Simulation summary

## ordered Sn<sub>0.5</sub>Ge<sub>0.5</sub>F<sub>3</sub> (R-3, #148)
r2SCAN+rVV10 results
calculated VBM–CBM gap: 5.06 eV

## ordered CsW<sub>1.5</sub>Mo<sub>1.5</sub>Te<sub>1.5</sub>Se<sub>1.5</sub> (P-6, #174)
G0W0 with spin-orbit coupling results
calculated VBM–CBM gap: 0.49 eV

## HfZr<sub>2</sub>Ta<sub>2</sub>O<sub>11</sub> (C2, #5)
DFT-r2SCAN results
calculated VBM–CBM gap: 3.35 eV

## 2H-WTe<sub>2</sub> (P6<sub>3</sub>/mmc, #194)
HSE06 with spin-orbit coupling results
calculated VBM–CBM gap: 0.99 eV
observed: WTe2 (1T', 6-layer polytype): band gap 0.06 eV (quantum spin Hall monolayer on bilayer graphene/6H-SiC, scanning tunneling spectroscopy)

## ZnSn<sub>2</sub>O<sub>5</sub> (Cmcm, #63)
DFT-HSE06 results
calculated VBM–CBM gap: 2.81 eV

## rock salt YN (Fm-3m, #225)
DFT-r2SCAN results
calculated VBM–CBM gap: 0.58 eV
observed: band gap 1.5 eV

## α-MgH<sub>2</sub> (P4<sub>2</sub>/mnm, #136)
DFT-r2SCAN results
calculated VBM–CBM gap: 4.39 eV

## SiC (Cmc2<sub>1</sub>, #36)
DFT-HSE06 results
calculated VBM–CBM gap: 3.14 eV
observed: SiC (phase not stated): band gap 2.86 eV (298 K, one of two polymorphs)

## Ca<sub>2</sub>CdBi<sub>2</sub> (Cmc2<sub>1</sub>, #36)
r2SCAN+rVV10 results
remark: without spin-orbit coupling
calculated VBM–CBM gap: 0.33 eV

## PbCdSiS4 (Pnma)
DFT-HSE06 results
calculated VBM–CBM gap: 3.04 eV

## PbBi2MgTi2O9 (P3c1)
HSEsol results
calculated VBM–CBM gap: 3.99 eV

## CuHg<sub>2</sub>GaTe<sub>4</sub> (Pmn2<sub>1</sub>, #31)
r2SCAN+rVV10 results
calculated VBM–CBM gap: 0.14 eV